DFT results

| Formula | Case | Method | Result |
|---|---|---|---|
| niobium cluster of 5 atoms on Ru(0001) precovered with a complete H layer in fcc threefold hollows | lowest flat-lying form | r²SCAN+rVV10 | r_min(Nb-Nb) within the cluster 2.58 Å; minimum distance to surface H atoms 1.93 Å; total Bader charge of the cluster 2.98 e; cluster net spin magnetic moment from Hirshfeld analysis 1.1 Bohr magnetons; E_adh, frozen free-cluster reference (positive = bound) 13.93 eV |
| Nb_3 cluster on the clean AlN(10-10) surface | lowest heaped or upright form | r²SCAN+rVV10 | r_min(Nb-Nb) within the cluster 2.34 Å; minimum distance to surface N atoms 2.30 Å; total Bader charge of the cluster 0.24 e; cluster net spin magnetic moment from Hirshfeld analysis 1.1 Bohr magnetons; E_adh, frozen free-cluster reference (positive = bound) 6.16 eV |